First-principles data

With ωB97X-D3(BJ), we obtain for gaseous LuMe2⁺ (singlet, cation of: dimethyllutetium) a Hirshfeld charge on Lu of 1.29 e and a Hirshfeld charge per methyl ligand of -0.15 e.

Calculations on the N-for-O substitution in amorphous In-Zn oxide with 2 In to every 1 Zn (at an O site originally bonded to Zn at 1.87 Å, In at 2.04 Å, Zn at 2.05 Å) with HISS (remark: a learned potential made the glass; not checked against measurements, and a related check on crystals missed; one site in one model) yield a transition level (−/+) below E$_{c}$ of 0.53 eV and a transition level (−/+) above E$_{v}$ of 2.22 eV.

With optB88-vdW//rev-vdW-DF2, we obtain for the reaction Ti(N(CH3)2)2Cl2(g) + 2 SiH3CH3(g) → TiSi2(s) + 2 CH3NCH2(g) + 2 H2(g) + 2 CH4(g) + 2 HCl(g) (remark: this method missed its lab check, putting depositions too far uphill) a reaction energy (electronic) of 4.18 eV, a Gibbs free energy of reaction at 200 °C and 1 bar partial pressure of each gas of 1.01 eV, a Gibbs free energy of reaction at 300 °C and 1 bar partial pressure of each gas of 0.42 eV and a Gibbs free energy of reaction at 400 °C and 1 bar partial pressure of each gas of -0.17 eV.

Calculations on gaseous SnHI3 (name: hydridotriiodotin) with PBE0-D3(BJ)//ωB97X-D3(BJ) (remark: not checked against measurements) yield a VIE of 9.20 eV, an ionization energy (adiabatic) of 9.00 eV and an adiabatic EA of 2.34 eV.

Calculations on the H$_\text{i}$-N$_\text{S}$ associate in 2H-molybdenum disulfide (P6$_{3}$/mmc, hexagonal) (2H polytype, at the measured lattice, charge 0, atom: S with 3 Mo at 2.40 to 2.42 Å, 3.2 Å from the defect) with DFT-r2SCAN yield a ground-state Bader charge of S of -0.64 e and a defect-induced change in the Bader charge on sulfur of -0.01 e.

Calculations on wurtzite GaN with Mg on 16.7% of the cation sites and Si on 16.7% of the cation sites ((0001) film at +2% biaxial strain, one quasi-random Ga32Mg8Si8N48 cell) with DFT-PBEsol (remark: not checked against measurements) yield a low-frequency dielectric constant for E ⊥ c, clamped cell of 10.86 and a c-axis static dielectric constant, strain-clamped of 11.45.

With r²SCAN+rVV10, we obtain for a Pca2_1 HfO$_{2}$ (011) slab in vacuum (8 cation layers) (polar c axis, 37 Å² surface cell with 2 H$_{2}$O adsorbed per face and 1 H⁺ moved from the P+ face to the P− face) (remark: not checked against measurements) a ⟨d$_{M}$–O⟩ for μ_3-O at the positive polar surface of 2.10 angstrom, a mean Bader charge q$_{B}$ of μ_3-O at the surface on the positive side of the polarization of -1.30 e, a mean bond distance to the cation for 1-coordinate OH on the positively polarised face of 1.95 angstrom, an average QTAIM charge of OH with 1 cation neighbor at the surface with positive polarization charge of -0.64 e, a d$_{avg}$(OH–cation) for 2-fold coordination at the positive polar surface of 2.16 angstrom and a mean Bader charge on OH bonded to 2 cations at the positive polar face of -0.69 e.

Calculations on an In atom (neighbours O at 2.12, 2.15, 2.17, 2.25 and 2.43 Å; H at 1.91 Å; nearest metal Zn at 3.01 Å; 1.91 Å from the defect) at an O vacancy holding two H (charge 0; as two H on metals; the missing O was bonded to 2 In and 1 Ga; nearest metals Ga at 1.7 Å, In at 2.0 Å, In at 2.4 Å, Ga at 3.3 Å and Zn at 3.8 Å) in amorphous InGaZnO4 of low density (4.75 g/cm³) with HSE06 on r²SCAN geometries (remark: such values missed their lab check, which had only other elements; a learned potential made the glass) yield a ¹¹⁵In nuclear quadrupole coupling constant (C_Q) of -207 MHz and an electric field gradient asymmetry parameter of 0.59.

Calculations on BaCu$_{8}$P$_{4}$ (I4/m, tetragonal) (r²SCAN geometry) with DFT-HSE06 yield a mean Fermi velocity v$_{F}$ of 6.20 ×10⁵ m/s.

With HSE06 at r²SCAN's lattice, we obtain for the N$_\text{i}$-C$_\text{Si}$ associate in diamond cubic silicon (Fd-3m, cubic) (q = 0, point group C1) a ⟨d(N–Si)⟩ (defect N, 3 neighbors, 64-site cell, 1 k-point) of 1.766 angstrom and a ⟨d(C–Si)⟩ (defect C, 2 neighbors, 64-site cell, 1 k-point) of 1.949 angstrom.

Calculations on gaseous SnH3Et⁻ (doublet, anion of: ethyltrihydridotin) with ωB97X-D3(BJ) (remark: the ion is at best metastable) yield a Hirshfeld charge on Sn of -0.09 e, a lowest Hirshfeld charge on a terminal H atom bonded to the central Sn of -0.21 e, a highest net Hirshfeld charge among H atoms bonded only to the central Sn of -0.17 e, a Hirshfeld fragment charge of C2H5 of -0.33 e, an integrated spin density on the Sn atom (Hirshfeld partitioning) of 0.54 and a min. Hirshfeld spin pop. per terminal H on central Sn of 0.00.

Calculations on gaseous Ni(OH)2 (name: dihydroxonickel) with ωB97M-V without VV10//ωB97X-D3(BJ) yield a permanent dipole moment of 0.01 D.

Calculations on polar orthorhombic (Pca21) HfO2 with Al on 12.5% of the cation sites and compensating vacancies on 3.12% of the O sites, with the dopants filling adjacent cation planes in turn, normal to the polar phase's a axis (stress-free, Hf28Al4O62 cell) with DFT-r2SCAN (remark: not checked against measurements) yield a lattice parameter a of 5.264 angstrom, a cell parameter b of 4.996 angstrom and a lattice parameter c of 5.055 angstrom.

With PBE0-D3(BJ), we obtain for gaseous SbCl2(OMe) a dipole moment μ of 1.58 D, a highest occupied molecular orbital eigenvalue, ε$_{HOMO}$ of -8.49 eV, a calculated HOMO–LUMO gap of 6.87 eV, a zero point energy of 115.9 kJ mol⁻¹, an absolute entropy at 298 K (standard state) of 376 J/(mol K) and a harmonic vibrational frequency of the most intense IR band of 1087 cm-1.

Calculations on hydroxylated monoclinic ZrO$_{2}$(001) (7.5 bridging OH per nm²) with adsorbed SiCl$_{4}$ (molecular adsorption, coverage 0.93 nm⁻²) with rev-vdW-DF2//r²SCAN+rVV10 (remark: not checked against measurements) yield an E$_{ads}$ (negative for stable adsorption) of -1.34 eV.

With scalar-relativistic r²SCAN, we obtain for a two-atom system of uncharged Ca and Ba in free space (spin-polarized (unrestricted), lowest state found) (remark: the basis may hold a barely bound electron too tightly) a ⟨S²⟩ at 0.6 Å of 2.01.

Calculations on S migration by the interstitial mechanism in α-Al2O3 (R-3c) (path: the lowest for long-range travel, charge -2) with DFT-HSE06 (remark: a rival form or path lies close; not checked against measurements) yield a ΔV$_{m}$ (> 0 if the migration barrier rises under compression) of -1.8 Å^3, a rate of change of the diffusion barrier with equibiaxial tensile strain in the (001) plane of 65 meV/%, a lowest (signed) strain coefficient of the migration energy among orientations, under uniaxial tension along [100] of -39 meV/% and a largest (most positive) strain coefficient of the migration energy among orientations, under uniaxial tension along [100] of 116 meV/%.

Calculations on the reaction HfCp(NMe2)3 → C11H22HfN3* + H* (by C-H scission; HfCp(NMe2)3 = (cyclopentadienyl)tris(dimethylamido)hafnium) at a full inhibitor layer of butylphosphonic acid (bound by BuPO3H2 → PC4H10O3* + ½ H2; 5.4 per nm²) on clean Cu(111) surface (A = 1.48 nm², P = 10 Pa) with transition-state theory on optB88-vdW//r²SCAN+rVV10 (remark: not checked against measurements; a surface atom is drawn up, over an unknown barrier; from a constrained structure, not a true saddle; the inhibitors move aside, over an unknown barrier; with estimated vibrations) yield a log10 of the rate constant from the adsorbed state in s⁻¹ at 250 °C of -21.6.

Calculations on Al_Te in free-standing monolayer 2H-MoTe$_{2}$ with rev-vdW-DF2 (remark: such values missed their lab check) yield a donor level (0/+) above E$_{v}$ of -0.19 eV, a donor ionization energy (0/+) of 1.30 eV, a position of the +1/0 defect transition level relative to E$_{vac}$ of -5.27 eV, an acceptor ionization energy (−/0) of 0.50 eV, an acceptor level (−/0) below E$_{c}$ of 0.61 eV and a position of the 0/-1 defect transition level relative to E$_{vac}$ of -4.58 eV.

Calculations on Ag$_{2}$ScAl (Fm-3m, cubic) with LAK (remark: not checked against measurements) yield a product of bulk resistivity and electron mean free path, ρ₀λ, for constant mean free path of 15.2 ×10⁻¹⁶ Ω m².

Calculations on the gas-phase dissociation TaCl(OEt) → TaCl + OEt with r²SCAN-D4//ωB97X-D3(BJ) (remark: not checked against measurements; a ground state's spin is unsure; a structure keeps a stray imaginary mode) yield a BDE(0 K) of 5.56 eV.

With DD-PBE0, we obtain for one added water molecule (whole or as two hydroxyls) in amorphous Ga-Zn oxide (Ga:Zn = 2:1) (at a site beside a void where it rests at charge 0 as two hydroxyls, with O bonded to Zn at 2.03 Å, Zn at 2.10 Å, Zn at 2.11 Å, and O bonded to Ga at 1.88 Å, Zn at 2.09 Å) (remark: a learned potential made the glass; not checked against measurements, and a related check on crystals missed; one site in one model) a reaction energy for dissociation of the molecule into two hydroxyls of -0.25 eV.

Calculations on the gas-phase dissociation GaH2(NMe3)⁺ → GaH(NMe3)⁺ + H with ωB97M-V//ωB97X-D3(BJ) (remark: not checked against measurements) yield a dissociation energy (T = 0 K) of 3.37 eV.

With r²SCAN+rVV10, we obtain for one oxygen atom adsorbed on a graphene sheet (remark: this method missed its lab check on barriers) an adatom migration barrier for hopping in the most favourable direction of 0.826 eV.